First-principles data

When the point defect Mg(Al) (site 1 of 2) in AlAs3Ga2 (space group P1, #1) (1-in-4 replacement) is calculated with PET-OMat-S (machine-learned potential), the substitutional energy is 0.55 eV.

When the point defect Hg(In) in AlCu2InO4 (space group R-3m, #166) (1-in-4 replacement) is calculated with PET-OMat-S (machine-learned potential), the substitutional energy is 3.91 eV.